DFT results

At the HSE06-D3(BJ)//r²SCAN+rVV10 level, the reaction O-H* + SiMe3Cl → O-SiMe3* + HCl (first ligand exchange) on a-SiO2 with 4.1 OH/nm² (1.45 nm² surface cell) (remark: not checked against measurements; one patch of a glass that a learned potential made; the reference surface relaxed to a lower form) shows an adsorption energy before reaction (negative if bound) of -0.96 eV, a reaction energy (from the separated reactants to the separated products) of -0.29 eV, a reaction energy (from the separated reactants to the separated products, at the best site found) of -0.37 eV, a reaction energy (from the separated reactants to the adsorbed products, before desorption) of -0.59 eV and a desorption energy of the gaseous product of 0.30 eV.
At the ωB97M-V//r²SCAN+rVV10 level, the reaction Si3H8(g) + H* → SiH3* + Si2H6(g) (exchange with a surface group; the molecule's Si atom gives one of its own H atoms to the leaving group, and takes the surface's) at a surface Si atom on biaxially strained H-covered Si(001)-(2×1), ε = +1.5% (2.44 nm² surface cell) (remark: not checked against measurements) shows an adsorption energy before reaction (negative if bound) of -0.63 eV, a reaction energy (from the separated reactants to the separated products) of -0.27 eV, a reaction energy (from the separated reactants to the adsorbed products, before desorption) of -0.62 eV and a desorption energy of the gaseous product of 0.35 eV.
According to r²SCAN+rVV10, the etch step (*Ge)2(*SiH)GeH + Cl2(g) → (*Ge)(*SiH)GeHCl + *GeCl (Cl2 breaking the Ge-Ge back bond) on Si0.5Ge0.5(100)-(2×1), with one H on each dimer atom (1.22 nm² cell) (remark: not checked against measurements; one random arrangement of the alloy) has an adsorption energy before reaction (negative if bound) of -0.30 eV and a reaction energy (from the separated reactants to the product) of -1.85 eV.
At the HSE06-D3(BJ)//r²SCAN+rVV10 level, the etch step (*N)2(*NH)Ge(NH2) + HF(g) → (*N)2(*NH)GeF + NH3(g) (HF replacing NH2; Ge in place of the reacting Si atom) on β-Si3N4(0001) with 6.0 NH2 and 6.0 NH per nm² (1.50 nm² cell) (remark: not checked against measurements) shows an adsorption energy before reaction (negative if bound) of -0.74 eV, a reaction energy (from the separated reactants to the separated products) of -0.53 eV, a reaction energy (from the separated reactants to the adsorbed products, before desorption) of -0.86 eV and a desorption energy of the gaseous product of 0.32 eV.
At the HSE06-D3(BJ)//r²SCAN+rVV10 level, the reaction O-H* + SiMe3(NMe2) → O-SiMe3* + HNMe2 (first ligand exchange) on GaN(0001), with OH on three in four of the top Ga atoms and H2O on the rest (1.05 nm² surface cell) (remark: not checked against measurements; the polar slab has an unscreened field) shows an adsorption energy before reaction (negative if bound) of -0.66 eV, a reaction energy (from the separated reactants to the separated products) of -0.66 eV, a reaction energy (from the separated reactants to the adsorbed products, before desorption) of -0.97 eV and a desorption energy of the gaseous product of 0.32 eV.
According to ωB97M-V//r²SCAN+rVV10, the ligand transfer F* + SiHCl(CH3)2 → Cl* + SiHF(CH3)2, which hands Cl to a top Al atom (originally bonded to 2 O and 2 F) on fluorinated α-Al2O3(0001), with 10.2 F per nm² (1.37 nm² cell) (remark: not checked against measurements; the starting site has a lower form) has an adsorption energy before reaction (negative if bound) of -0.77 eV, a reaction energy (from the separated reactants to the separated products) of -0.21 eV, a reaction energy (from the separated reactants to the adsorbed products, before desorption) of -0.89 eV and a desorption energy of the gaseous product of 0.68 eV.
At the HSE06-D3(BJ)//r²SCAN+rVV10 with a ωB97M-V cluster correction level, the etch step H(g) → H (on its neighbour Ge), with the surface's Ge-Ge parted (the first reaction of H• near the Ge-Ge back bond of (*Ge)2(*GeCl)GeCl) on Ge(100)-(2×1), with one Cl on each dimer atom (1.28 nm² cell) (remark: not checked against measurements) shows an adsorption energy before reaction (negative if bound) of -0.01 eV and a reaction energy (from the separated reactants to the product) of -1.06 eV.
At the ωB97M-V//r²SCAN+rVV10 level, the etch step *HfF2 + HF(g) → *HfF2-F + H (on 1 O) (HF splitting its H-F bond; once the site has reacted with 2 HF) on clean monoclinic HfO2(001) surface (1.06 nm² surface cell) (remark: not checked against measurements; the surface is metastable, as it has a lower form) shows an adsorption energy before reaction (negative if bound) of -0.61 eV.
According to HSE06-D3(BJ)//r²SCAN+rVV10 with a ωB97M-V cluster correction, the reaction SiH2Cl2(g) + H* → SiH2Cl* + HCl(g) (exchange with a surface group; the two bonds swap partners) at a surface C atom on 4H-SiC(000-1) with an adlayer of H (0.98 nm² supercell) (remark: not checked against measurements) has an adsorption energy before reaction (negative if bound) of -0.38 eV, a reaction energy (from the separated reactants to the separated products) of 0.33 eV, a reaction energy (from the separated reactants to the adsorbed products, before desorption) of 0.05 eV and a desorption energy of the gaseous product of 0.28 eV.